Simulation summary

Task: estimate the r2SCAN+rVV10, from the Fermi surface result for V4SiSb2 (I4/mcm, no. 140).
Answer: average plasma frequency 1.89 eV

Q: What does r2SCAN, from the Fermi surface give for TaMoB4 (P6/mmm, no. 191)?
A: The average plasma frequency is 7.05 eV.